Computed values

With LC-ωPBE-D3(BJ)/SMD//B3LYP-D4 with no outer waters, we obtain for the aqueous conversion of [TeO2F2]²⁻ (seesaw, singlet) to [TeOF2(OH)2]²⁻ (square pyramidal, singlet) (balanced with H2O(l)) (remark: not checked against measurements) a standard Gibbs energy change at 25 °C of 27.8 kJ/mol. With r2SCAN-D4//ωB97X-D3(BJ), we obtain for the gas-phase protolysis NbCp(CO)4 + HCOOH → Nb(HCOO)(CO)4 + CpH (remark: the same calculation in ωB97M-V missed its lab check on transition metals' reaction enthalpies) a reaction enthalpy at 298 K of 80.3 kJ/mol. Calculations on the reaction SiH3(NiPr2) → SiH3* + NiPr2* (dissociative adsorption) on bare monoclinic HfO2(-111) (1.31 nm² cell) with HSE06-D3(BJ)//r2SCAN+rVV10 (remark: not checked against measurements) yield an adsorption energy before reaction (negative if bound) of -1.62 eV, a reaction energy (from the separated reactants to the product) of -1.56 eV and a reaction energy (from the separated reactants to the product, at the best site found) of -1.79 eV. With PBEsol, we obtain for polar orthorhombic Hf₀.₅Zr₀.₅O₂ (Pca2₁) with C on 3.12% of anion sites, charge-compensated by vacancies on 3.12% of O sites (σ = 0, Hf₁₆Zr₁₆C₂O₆₀ SQS (one configuration), monodomain, direction 1 = longest axis, direction 3 = +P defined from the fluorite structure) (remark: not checked against measurements) a piezoelectric constant e33 of -0.77 C/m², a piezoelectric constant e31 of -0.82 C/m², a piezoelectric constant e32 of -1.06 C/m², a piezoelectric constant e15 of -0.03 C/m² and a piezoelectric constant e24 of 0.89 C/m². With PBEsol, we obtain for the band of the Si-H stretch of SiH bonded to three Si (the lower in wavenumber of 2 such; one mode per cell) at the reacting site after the step Si-H* + Hf(NEt2)4 → Si-Hf(NEt2)3* + HNEt2 on (2×1)-reconstructed Si(100) surface with each dimer atom capped by a single H (simulation cell of 1.2 nm²) (remark: not checked against measurements; the product may have lower forms) an infrared intensity (per cell, field normal to the surface) of 10 km/mol. With ωB97M-V//r2SCAN+rVV10, we obtain for the reaction In(acnac)2* + F* → In vacancy + InF(acnac)2(g) (acnac = 4-iminopent-2-en-2-olate) at a top In atom (originally bonded to 6 F) on (01-12)-oriented InF₃ surface (cell area 1.17 nm²) (remark: not checked against measurements; a state may be metastable; crowded by its periodic images) a desorption energy of the etch product of 4.22 eV. With r2SCAN+rVV10, we obtain for the reaction Ta-O-H* + LaCp3 → Ta-O-La(C5H5)2* + CpH (next cycle's ligand exchange; following O-H* + TaCl5 → O-TaCl4* + HCl and then O-TaCl4* + H2O → O-TaCl3(OH)* + HCl and then O-TaCl3(OH)* + H2O → O-TaCl2(OH)2* + HCl and then O-TaCl2(OH)2* + H2O → O-TaCl(OH)3* + HCl and then O-TaCl(OH)3* + H2O → O-Ta(OH)4* + HCl; the grafted Ta is bonded to one O and one OH of the surface) on α-cristobalite SiO2(101) with 4.9 single silanols per nm² (1.63 nm² cell) a zero-point correction to the activation barrier (from the adsorbed state) of -0.11 eV, a zero-point correction to the transition-state energy (relative to the separated reactants) of -0.11 eV, a zero-point correction to the adsorption energy before reaction of 0.00 eV and a zero-point correction to the reaction energy (from the separated reactants to the separated products) of -0.01 eV. Calculations on the transition state of the gas-phase protolysis SiH2I2 + CH3CH(CH3)OH → SiH2IOCH(CH3)2 + HI (singlet path) with ωB97X-D3(BJ) yield a magnitude of the imaginary frequency of 27 cm-1 and a total Hirshfeld charge on the first reactant's atoms of -0.30 e. With RPBE, we obtain for manganese substituted for silicon at the coincidence interface joining the silicon-terminated (111) faces of CoSi₂ and 3C-SiC (one solute per 1.10 nm² of interface, lattice-matched at 9:13 surface cells with a 13.9° twist, mismatch strain of 1.5% and 1.5% taken up by SiC) (remark: the same calculation in r2SCAN missed its lab check; an idealized interface, with no sites tried inside the SiC) a Rice-Wang change in the work of separation per solute atom (negative if embrittling) (solute on the CoSi2 fracture surface) of -0.38 eV. With HSE06, we obtain for C on O's site near the interface of amorphous HfO2 on amorphous InGaZn4O7 (6.2 Å into the amorphous InGaZn4O7 from interface 1) (remark: one site in one model; one charge is only metastable; the glass itself may hold the carrier; includes a wider rearrangement of the stack; an unsure charge correction; this method missed its lab check) a transition level above valence band of amorphous InGaZn4O7 (+6/+4) of 2.94 eV. With TASK on r2SCAN geometries, we obtain for ZnO (P63mc) with H on 1.39% of the O sites (5.9×10²⁰ cm⁻³) (periodic array of neutral dopants, at the undoped r2SCAN lattice, no spin-orbit coupling) (remark: not checked against measurements) a shift of the valence band edge on doping (aligned at the host's cores) of -0.024 eV, a spectral weight kept by the valence band edge of 95 %, a share of the valence band edge on H of 0.0 %, a shift of the conduction band edge on doping (aligned at the host's cores) of 0.058 eV, a spectral weight kept by the conduction band edge of 98 % and a share of the conduction band edge on H of 1.1 %. With r2SCAN, we obtain for the Σ9 (221)[1-10] symmetric tilt GB in fcc Al with substitutional Cd (Cd boundary coverage Γ = 1/(0.48 nm²), extension normal to the boundary at 0 K with the in-plane lattice clamped, bicrystal with 80 sites, least width 5.6 Å and 14 Å between adjacent boundaries) a mean lateral stress (at the highest normal stress, tension positive) of 8.2 GPa and a shear stress on the boundary plane (at the highest normal stress) of 0.2 GPa.